r2SCAN run on Ce6SiO12 (R-3, rhombohedral) finished: weighted surface energy of the Wulff shape = 0.62 J m-2, surface area fraction of the dominant form on the equilibrium crystal shape = 61 %, Wulff shape flatness = 1, Wulff shape elongation = 1.38, sphericity of the Wulff shape = 0.88, formation energy ΔEf for a 5 nm crystallite = -3.467 eV/atom